Calculated properties

crystal & system & theory & remark & quadrupole coupling C_Q of ¹⁷O [MHz] \\
\hline
amorphous InGaZnO4 of low density (4.75 g/cm³) & O atom (bonded to 1 In, 1 Ga and 2 Zn; 3.89 Å from the defect) at interstitial H (charge -1; as H on metal; nearest metals Ga at 1.6 Å, Ga at 3.3 Å, Zn at 3.5 Å, Zn at 3.5 Å and Ga at 3.6 Å) & HSE06 on r2SCAN geometries & such values missed their lab check; a learned potential made the glass; usually not the lowest form at this charge; includes a lasting rearrangement of the glass & -2.37 \\